DFT results

r²SCAN+rVV10 gives monoclinic TlIn5S8 (thallium indium sulfide) [C2/m] a magnetic moment of 0.0 μB per atom.
r²SCAN+U predicts that hexagonal NaCo2AuO4 (sodium cobalt gold oxide) [P-6m2] has a volume of 10 Å³ per atom.
a calculation of masses (PBEsol's bands fitted to HSE06's, with spin-orbit coupling) predicts that trigonal GePH [P3m1] has a complexity factor of the electrons in HSE06 of 8.1, a density-of-states mass of the electrons in HSE06 of 1.18 mₑ, an electron mass in HSE06, in the lightest direction of 0.23 mₑ, an electron mass in HSE06, in the heaviest direction of 0.69 mₑ, a least vertical distance from the electrons' band to the next, near its edge, in HSE06 of 1.29 eV and an assured complexity factor of the electrons in HSE06 of 8.1.
r2SCAN meta-GGA gives orthorhombic Ga5GeP3S [C222_1] a formation energy of -0.5 eV per atom.